{"formula": "Fe3B4", "sg": "Immm", "case": "(010) surface, 5.9 Å film", "xc": "DFT-PBEsol", "surface energy γ [J/m2]": 3.00}
{"formula": "Ba2 Hf1 S2 Se2(100) slab", "sg": "No. 139", "case": "film thickness 12.3 Å", "xc": "sX-LDA", "calculated VBM–CBM gap [eV]": 1.02}